4H-silicon carbide, H in an interstitial position next to a C-site vacancy, at the k site of C, total magnetic moment 0 μ_B for q = +1 and 1 μ_B for q = 0 | DD-r2SCAN (remark: such values missed their lab check) | vertical emission energy if radiative (electron capture at charge +1): 0.99 eV | vertical photoionization energy (electron release from charge 0): 1.89 eV | vertical emission energy if radiative (hole capture at charge 0): 1.61 eV | vertical photoionization energy (hole release from charge +1): 2.51 eV
gaseous SnClI, name: chloroiodotin | binary-encounter-Bethe (BEB) theory on G0W0 levels//ωB97X-D3(BJ) (remark: not checked against measurements) | total electron-impact ionization cross section at 10 eV: 0.127 Å² | total electron-impact ionization cross section at 12 eV: 1.43 Å² | total electron-impact ionization cross section at 15 eV: 4.10 Å² | total electron-impact ionization cross section at 20 eV: 7.64 Å² | total electron-impact ionization cross section at 30 eV: 11.6 Å² | total electron-impact ionization cross section at 50 eV: 13.7 Å²
cubic yttrium oxide (Ia-3), Zr atom occupying an Y lattice site next to a Ca atom occupying an Y lattice site, lowest-energy configuration for each charge state | HSEsol (remark: not checked against measurements) | relaxation volume (charge +1, Fermi level at the valence band top): -4.0 Å³ | relaxation volume (charge +1, Fermi level at the conduction band bottom): 0.3 Å³
transition state for formation of Mo(SiCl3)Br3 and HBr from MoBr4 and SiHCl3 by homogeneous vapor-phase silylation, triplet pathway | ωB97X-V | magnitude of the imaginary frequency: 670 cm-1 | Mo-H distance (additional bond between the two reactants): 1.84 Å | Mo-H Mayer bond order (additional bond between the two reactants): 0.30 | total Hirshfeld charge on the first reactant's atoms: -0.06 e | net spin population on the first reactant's atoms: 1.98